Compound & Symmetry & Method & Effective mass of electrons [m0] \\
\hline
ZrSi$_{2}$C$_{3}$ & Imm2 & DFT (LDA) & 0.33 \\